Computed values

[r2SCAN+rVV10] Si(110):H (1 H per top Si), etch step (*Si)(*SiH)2Si• + FNO(g) → (*Si)(*SiH)2SiF + NO(g) (the dangling bond taking F from FNO), computational cell spanning 1.25 nm² in the surface plane (remark: other bonds change too): transition-state shift in the cell's outward dipole moment, referenced to the surface before the step = -0.21 e Å, Hirshfeld charge at the saddle point on the Si atom taking part in the reaction = 0.13 e, Hirshfeld charge at the saddle point on the F atom taking part in the reaction = -0.21 e, Hirshfeld charge at the saddle point on the N atom taking part in the reaction = 0.08 e